The (10$\bar{1}$0) face of PdScP (P$\bar{6}$2m, #189) (11.3 Å slab) was studied in HSE06, where its density of electronic states g(E) within roughly 0.2 eV on either side of the Fermi level equals 0.391 states/eV per atom.
The (100) face of CoIrSrSi$_2$ (I$\bar{4}$m2, #119) (6.0 Å slab) was studied in optB88-vdW, where its density of electronic states g(E) within roughly 0.2 eV on either side of the Fermi level equals 0.563 states/eV per atom.